Computed values

## fluorite-type CoSi2 in Fm-3m, neutral Si interstitial, 48-atom cell, Co-rich
MACE-MPA-0 (machine-learned potential) results
defect formation energy: 3.55 eV

## Ga5PAs2Sb2 in #44, (100) face, 8.3 Å thick film
r2SCAN results
electron affinity: 3.87 eV

## TiNbAl6 in #12
PET-OMAD-S (machine-learned potential) results
energy of formation: -0.41 eV/atom

## HfTi3Si4 in #6
PBEsol results
lattice constant a: 6.558 Å
lattice constant b: 3.657 Å
lattice constant c: 10.06 Å
β of the conventional cell: 90.06 °

## Pt3NiSi4 in P21/m, (010) surface, 8.8 Å film
PBEsol results
work function: 4.97 eV

## Ta2B in #60, (001) face, 5.6 Å thick film
PBE results
density of states within about 0.2 eV of the Fermi level: 0.841 states/eV per atom

## SnGeSe4 in #82, Al_Sn center, Al doping level: 20%
PBEsol results
lattice constant a: 5.663 Å
lattice constant c: 10.21 Å
mean distance from the doped site to its 4 nearest neighbours: 2.407 Å
change in volume per atom: -4.098 %

## 3C-SiC in F-43m
r2SCAN results
calculated widest gap near the Fermi level: 1.725 eV
calculated gap between filled and empty levels: 1.725 eV
experiment: band gap = 2.42 eV (cubic)

## BaPd2PSb in #99
PBE results
calculated band gap: 0.00 eV

## chalcopyrite ZnGeP2 in I-42d, (110) surface, 7.8 Å film
r2SCAN+D3(BJ) results
calculated band gap: 0.87 eV
experiment: bulk ZnGeP2 (I-42d): band gap = 2.2 eV

## rutile SnO2, (110) face, 6.8 Å thick film
LDA results
ionization energy: 7.97 eV
experiment: SnO2 (P42/mnm): ionisation energy = 7.9 eV (valence band maximum relative to vacuum)

## LaNi2Si2, (100) film, about 8 Å thick (on the ordered crystal's own axes)
r2SCAN+rVV10 results
calculated band gap: 0.00 eV

## Li2BrCl in #74, Se_Br center (site 1 of 2), 1 of 8 replaced
WC results
net spin moment of the cell: 1 μB
largest spin moment on one atom: 0.664 μB

## SnO in #31, sheet, 2 layers thick
PBE+D3(BJ) results
mean distance to the nearest neighbour: 2.152 Å
height between the outermost atoms: 8.463 Å
mean spacing of the layers: 5.772 Å

## AgO in #131, biaxially strained by -0.8% in the (001) plane
PBE+D3(BJ) results
remark: doubtful: the average over energy may be far from the value at the Fermi level itself, and can even change the other way
density of states within about 0.4 eV of the Fermi level: 0.508 states/eV per atom

## Sr2Ag5Zn5 in P6mm
r2SCAN results
remark: doubtful
density of states within about 0.4 eV of the Fermi level: 0.459 states/eV per atom

## Ta2WCN2 in Amm2
MACE-MPA-0 (machine-learned potential) results
remark: without LO-TO splitting
top optical phonon: 504 cm-1

## Bi2Sb4Se6Te3 in #12
PBE+D3(BJ) results
volume: 28.6 Å³/atom

## MgO, (110) face, 10.5 Å thick film
PBE results
mean distance to the nearest neighbour: 2.066 Å
distance between the film's outermost nuclei: 8.927 Å
shortest distance between two atoms: 2.019 Å

## InAsSb2Se2Te4 in #44
PBEsol results
density: 6.671 g/cm³
mean distance to the nearest neighbour: 2.918 Å
lattice constant a: 4.100 Å
lattice constant b: 6.087 Å
lattice constant c: 21.97 Å
mean distance from In to its 6 nearest neighbours: 3.012 Å

## Sc3Al in P63/mmc, Y substituting for Sc, 5.56% Y
r2SCAN results
density of states within about 0.4 eV of the Fermi level: 1.235 states/eV per atom

## Ca2CdC3N6 in #12
MACE-MPA-0 (machine-learned potential) results
transverse speed of sound in a polycrystal: 2.801 km/s
elastic Debye temperature: 384.5 K

## TaSiC2 in #160, (11-20) face, 6.4 Å thick film
optB88-vdW results
electron affinity: 4.32 eV

## SrAl2Si2 in #164, (10-11) face, 13.0 Å thick film
PBE+D3(BJ) results
calculated band gap: 0.00 eV